DFT results

Q: What does r2SCAN meta-GGA give for a neutral N vacancy (V_N) in Zr2NiN [Cmcm, #63] (under nitrogen-rich conditions)?
A: The E_form is 3.72 eV.

Task: estimate the r2SCAN+D4 result for a neutral Se vacancy (V_Se) in PtGeSe4 [P2/m, #10] (under selenium-rich conditions).
Answer: E_form 1.66 eV

Q: What does r2SCAN+rVV10 give for a neutral Zn vacancy in ZnBe3Te4 [I-42m] (Zn-rich)?
A: The E_form is 2.67 eV.

Q: What does r2SCAN meta-GGA give for a neutral Ag vacancy (V_Ag) in Ag15Hg(AsO4)(SO4)3Te4 [R3, #146] (under silver-rich conditions)?
A: The E_form is 0.96 eV.

Task: estimate the r2SCAN+U result for a neutral O vacancy (V_O) in Pb3CdRu4O14 [R-3m, #166] (under oxygen-rich conditions).
Answer: E_form 1.08 eV

Task: estimate the r2SCAN meta-GGA result for a neutral N vacancy in Ta17SbN30 [Amm2] (N-rich).
Answer: E_form 1.88 eV

Task: estimate the r2SCAN meta-GGA result for a neutral Ni vacancy (V_Ni) in GdNi3 [P3m1, #156] (under nickel-rich conditions).
Answer: E_form 0.30 eV

Task: estimate the r2SCAN+rVV10 result for a neutral Br vacancy (V_Br) in RbBa3Te3Br [P4/mmm, #123] (under bromine-rich conditions).
Answer: E_form 4.35 eV

Q: What does r2SCAN+U give for a neutral O vacancy (V_O) in Ba2NiNbO6 [P63/mmc, #194] (under oxygen-rich conditions)?
A: The E_form is 0.81 eV.

Q: What does r2SCAN meta-GGA give for a neutral N vacancy (V_N) in HfTaN3 [R3c, #161] (under nitrogen-rich conditions)?
A: The E_form is 3.67 eV.

Task: estimate the r2SCAN meta-GGA result for a neutral Si vacancy (V_Si) in Si19C20 [P31m, #157] (under silicon-rich conditions).
Answer: E_form 5.59 eV

Task: estimate the r2SCAN+U result for a neutral O vacancy (V_O) in W2Sb4O13 [P1, #1] (under oxygen-rich conditions).
Answer: E_form 1.30 eV